Calculated properties

hydrogenated silicon-rich silicon nitride (SRN, a-SiN:H, H atomic fraction 13%) represented by Si52N56H16, reaction Si-Si + HF → Si-F + H-Si of one molecule with one Si-Si bond, one representative reaction site, Si(a)–Si(b) = 2.41 Å, attacked Si(a) bonded to 1 H, 2 N, 1 Si, leaving Si(b) bonded to 3 N, 1 Si, ∠Si(a)–Si(b)–X = 107°, 110°, 111° by r2SCAN+rVV10 (remark: this method missed its lab check on reaction energies; the glass is a bond-switching model) -> free energy of reaction (each gas at 1 bar, 25 °C) -0.52 eV, free energy of reaction (each gas at 1 bar, 400 °C) 0.08 eV, free energy of reaction (each gas at 1 bar, 900 °C) 0.85 eV
a-SiOC (9 at.% C, H-free, Si42C10O64 supercell), reaction Si-O + NH3 → Si-NH2 + H-O of one molecule with one Si-O bond, single typical site: bond length 1.61 Å, Si under attack with 4 O neighbors, departing O with 2 Si neighbors and a bond angle of 129° by r2SCAN+rVV10 (remark: this method missed its lab check on reaction energies; the glass is a bond-switching model; the attacked bond doesn't fully break) -> free energy of reaction (each gas at 1 bar, 25 °C) 1.37 eV, free energy of reaction (each gas at 1 bar, 400 °C) 1.99 eV, free energy of reaction (each gas at 1 bar, 900 °C) 2.77 eV
SiOCN glass (H atomic fraction 11%, model stoichiometry Si40O40N18C10H14), reaction Si-C + NH3 → Si-NH2 + H-C of one molecule with one Si-C bond, at a typical Si–C linkage of 1.84 Å, target Si bonded to 1 O and 3 C, leaving C to 2 H and 2 Si, with Si–C–X angles of 105°, 109° and 114° by r2SCAN+rVV10 (remark: this method missed its lab check on reaction energies; the glass is a bond-switching model) -> free energy of reaction (each gas at 1 bar, 25 °C) 1.03 eV, free energy of reaction (each gas at 1 bar, 400 °C) 1.64 eV, free energy of reaction (each gas at 1 bar, 900 °C) 2.41 eV
SiBCN glass (H atomic fraction 8%, model stoichiometry Si28B24N54C8H10), reaction B-C + NH3 → B-NH2 + H-C of one molecule with one B-C bond, for cleavage of one typical 1.57 Å bond between the attacked B center with 2 N and 1 C ligands and a leaving C shared by 2 B and 2 Si at 108, 113 and 114 degrees to that bond by r2SCAN+rVV10 (remark: this method missed its lab check on reaction energies; the glass is a bond-switching model; this glass's gap and easiest reactions may be those of defects) -> free energy of reaction (each gas at 1 bar, 25 °C) 0.71 eV, free energy of reaction (each gas at 1 bar, 400 °C) 1.35 eV, free energy of reaction (each gas at 1 bar, 900 °C) 2.17 eV
Ta2O5 glass, reaction Ta-O + HF → Ta-F + H-O of one molecule with one Ta-O bond, scission of a representative 2.07 Å bond, with 6 O around the attacked tantalum and 3 Ta around the leaving oxygen, whose other bonds lie 106° and 106° from it by r2SCAN+rVV10 (remark: this method missed its lab check on reaction energies; a learned potential made the glass; other bonds change too; the search is unsure in glasses with a metal; the attacked bond doesn't fully break) -> free energy of reaction (each gas at 1 bar, 25 °C) 0.92 eV, free energy of reaction (each gas at 1 bar, 400 °C) 1.51 eV, free energy of reaction (each gas at 1 bar, 900 °C) 2.29 eV
hydrogenated amorphous silicon carbonitride (a-SiCN:H, 39 at.% H, Si36N22C28H54 cell), reaction Si-H + HCl → Si-Cl + H2 of one molecule with one Si-H bond, local environment of one typical 1.49 Å bond: 1 H, 2 N and 1 C around the attacked Si, 1 Si on the leaving H by r2SCAN+rVV10 (remark: this method missed its lab check on reaction energies; the glass is a bond-switching model) -> free energy of reaction (each gas at 1 bar, with the by-product removed to the gas, 25 °C) -0.90 eV, free energy of reaction (each gas at 1 bar, with the by-product removed to the gas, 400 °C) -0.80 eV, free energy of reaction (each gas at 1 bar, with the by-product removed to the gas, 900 °C) -0.71 eV
phosphosilicate glass with one P to eight Si (modelled as Si32P4O74), reaction P-O + NH3 → P-NH2 + H-O of one molecule with one P-O bond, at one 1.58 Å bond picked for a low transition state, with the attacked P bonded to 4 O, and the leaving O to 2 P at an angle of 132° to the bond by r2SCAN+rVV10 (remark: this method missed its lab check on reaction energies; the glass is a bond-switching model) -> free energy of reaction (each gas at 1 bar, 25 °C) 0.35 eV, free energy of reaction (each gas at 1 bar, 400 °C) 0.96 eV, free energy of reaction (each gas at 1 bar, 900 °C) 1.72 eV
low-k organosilicate glass (SiCOH) with a 1:1 CH3:Si ratio (Si22C22O33H66 supercell), reaction Si-O + H2 → Si-H + H-O of one molecule with one Si-O bond, one site picked for a low-lying TS, d(Si–O) = 1.64 Å, ∠Si–O–Si = 137°, attacked Si bound to 2 O + 2 C, leaving O to 2 Si by r2SCAN+rVV10 (remark: this method missed its lab check on reaction energies; the glass is a bond-switching model) -> free energy of reaction (each gas at 1 bar, 25 °C) 1.88 eV, free energy of reaction (each gas at 1 bar, 400 °C) 2.36 eV, free energy of reaction (each gas at 1 bar, 900 °C) 2.98 eV